Simulation summary

Formula  System  Functional  Remark  Arrhenius activation energy of the reaction from the adsorbed state at 250 °C [eV]  log10 of the frequency factor for reaction of the adsorbed molecule in s⁻¹ at 250 °C  Base-10 logarithm of the unimolecular rate constant from the adsorbed state in s⁻¹ at 250 °C  log10(k_−1/s⁻¹) for the reverse step at 250 °C  log10 of the reaction probability per impingement at T = 250 °C
amorphous SiO2 with 4.1 OH per nm²  reaction O-H* + CoCp2 → O-Co(C5H5)* + CpH (CoCp2 = bis(cyclopentadienyl)cobalt) at a full inhibitor layer of acetic acid (bound by AcOH + OH* → C2H3O2* + H2O; 3.4 per nm²), 1.45 nm² cell, gas at 10 Pa  transition-state theory on r2SCAN+rVV10  not checked against measurements; an unconfirmed saddle; one patch of a glass that a learned potential made; the slab has a lower form; with estimated vibrations  1.50  10.9  -3.6  10.1  -15.0